DFT results

Crystal & Symmetry & System & Theory & Length of the most stretched Si–Ge bond at 38.5% shear strain [Å] & Length of the most stretched Si–Ge bond at 42% shear strain [Å] & Length of the most stretched Si–Ge bond at 45.5% shear strain [Å] \\
\hline
Si & Fd$\bar{3}$m & ordered alloy with Ge substituting for 1 of 8 Si atoms, cell formula Si$_7$Ge, SG P$\bar{4}$3m, charge 0, shear plane (111), shear direction [11$\bar{2}$], other σ$_{ij}$ = 0 & r2SCAN & 2.480 & 2.493 & 2.500 \\